LiNaGeF6 (P312, no. 149) by GGA-PBEsol -> ΔH_f -2.74 eV/atom
V3Ru (Pm-3n, no. 223) by GGA-PBEsol -> ΔH_f -0.27 eV/atom
TiNiGa (P-62m) by DFT-LDA (remark: doubtful: it includes the strain energy of another functional's geometry) -> ΔH_f -0.61 eV/atom
Be5Pd (F-43m, no. 216) by r²SCAN -> ΔH_f -0.32 eV/atom
In2GaAlAs4 (R3m) by r2SCAN+D3(BJ)-ATM (remark: doubtful: it includes the strain energy of another functional's geometry) -> ΔH_f -0.42 eV/atom
NiBiIn4 (P4/mmm, no. 123) by r2SCAN+rVV10 -> ΔH_f -0.06 eV/atom
TiCo4Au (F-43m, no. 216) by TM (remark: doubtful: it includes the strain energy of another functional's geometry) -> ΔH_f -0.15 eV/atom
Au2SnSb (R3m) by r2SCAN+SOC (remark: doubtful: it includes the strain energy of another functional's geometry) -> ΔH_f 0.00 eV/atom
In2VAsO8 (Amm2, no. 38) by TM -> ΔH_f -1.80 eV/atom
ZrSn2S6 (C2/m) by MACE-MPA-0 (machine-learned potential) (remark: doubtful: it includes the strain energy of another functional's geometry) -> ΔH_f -0.72 eV/atom
VTa2W3 (P4/mmm) by PET-MAD-S 1.6 (machine-learned potential) -> ΔH_f -0.08 eV/atom
ZrPd2Ga (Fm-3m) by HSE (remark: doubtful: it includes the strain energy of another functional's geometry) -> ΔH_f -0.90 eV/atom
MgSiN2 (Cm) by r²SCAN -> ΔH_f -1.22 eV/atom
SiTe2 (I-42d) by r²SCAN -> ΔH_f -0.09 eV/atom
Rh2CuAl (P4/mmm, no. 123) by RPA@r2SCAN -> ΔH_f -0.52 eV/atom
ordered Mg0.5Cd0.5SiSb2 (I-4, no. 82) by r²SCAN -> ΔH_f -0.06 eV/atom
ordered NaInS1.5Te0.5 (C2, no. 5) by r²SCAN -> ΔH_f -0.99 eV/atom
Cs2Li4Br3Cl3 (I222, no. 23) by r²SCAN -> ΔH_f -2.01 eV/atom
ScTaAl4 (F-43m, no. 216) by DFT-LDA (remark: doubtful: it includes the strain energy of another functional's geometry) -> ΔH_f -0.37 eV/atom
BaZnAg3 (I4mm, no. 107) by PET-OMat-S (machine-learned potential) -> ΔH_f -0.21 eV/atom
Sb3AlN3P (P3m1) by HSE (remark: doubtful: it includes the strain energy of another functional's geometry) -> ΔH_f 0.27 eV/atom
ordered In0.75Ga0.25Sb0.25As0.75 (P3m1, no. 156) by GGA-PBEsol -> ΔH_f -0.14 eV/atom
ZrCo2P2 (I4/mmm, no. 139) by GGA-PBEsol -> ΔH_f -1.06 eV/atom
ordered In0.2Al0.8P0.8As0.2 (R3m, no. 160) by r²SCAN -> ΔH_f -0.63 eV/atom